Simulation summary

zincblende GaP, gallium-site zirconium, atoms exchanged with reservoirs of the pure elements / DFT-HSE06 (remark: a hybrid suits this metal reservoir poorly; not checked against measurements) / defect formation energy with EF halfway between the VBM and CBM 0.75 eV / preferred defect charge q with the electron chemical potential at mid-gap 1 e / ΔEf(q = +1) with the Fermi energy at the VBM -0.38 eV / ΔEf(q = 0) with the Fermi energy at the VBM 0.92 eV / ΔEf(q = -1) with the Fermi energy at the VBM 2.91 eV
gaseous Sn(nBu)Cl2, name: butyldichlorotin / binary-encounter-Bethe (BEB) theory on Hartree-Fock orbitals with an ωB97M-V threshold (remark: not checked against measurements) / 10 eV total electron ionisation (EI) cross-section 0.215 Å² / 12 eV total electron ionisation (EI) cross-section 0.561 Å² / 15 eV total electron ionisation (EI) cross-section 2.68 Å² / 20 eV total electron ionisation (EI) cross-section 7.49 Å² / 30 eV total electron ionisation (EI) cross-section 14.1 Å² / 50 eV total electron ionisation (EI) cross-section 19.4 Å²